Calculated properties

- β-SiC, (1 1 0) slab, hydrogen-terminated film, 20.0 Å thick: PBE (remark: doubtful: it includes the strain energy of another functional's geometry) surface energy referenced to the bulk and molecular H₂ -0.061 J/m²
- ZrSiTe (P4/nmm), (100) surface, 9.2 Å film: HSE06 work function φ 4.4 eV
- Sc₂O₃ (R3̄c, no. 167), (0001) slab, t_film = 7.1 Å: revPBE (remark: doubtful: it includes the strain energy of another functional's geometry) γ_surf 1.2 J/m²
- LaScTaNbO8 (I-4): PBE atomic volume 13 Å³ per atom
- rock-salt MgO: HSE06 calculated direct band gap 6.430 eV [measured: band gap 7.8 eV (direct)]
- AlInSTe (C2, no. 5): PBE (remark: doubtful) ε_∞ (isotropic average) 11.11, long-wavelength index of refraction (isotropic average) 3.333
- A15 Cr₃Si, neutral Si vacancy (V_Si), supercell of 32 atoms, under silicon-rich conditions: PBEsol defect formation energy 4.2 eV
- lautite (CuAsS) (Pnma, no. 62), neutral As vacancy (V_As), pure-element reservoirs, 24-atom supercell: PET-MAD-S 1.6 (machine-learned potential) defect formation energy 1.5 eV
- wurtzite BN: PBE+D3 calculated max. energy gap near E_F 5.354 eV, calculated energy gap between occupied and unoccupied states 5.354 eV [measured: BN (phase not stated): band gap 6.0 eV (indirect)]
- CuCoSi₄ (R3̄m, no. 166), neutral native Co interstitial (Coᵢ), pure-element reservoirs, 24-atom supercell: PET-OMat-S (machine-learned potential) defect formation energy -0.6 eV
- PbSrF₄ (R3̄m, no. 166), (112̄0) slab, t_film = 6.3 Å: PBE CBM depth below vacuum 1.5 eV
- Mg₆SiGe₂ (Immm, no. 71): PBE (remark: doubtful: it includes the strain energy of another functional's geometry) E_form -0.2 eV atom⁻¹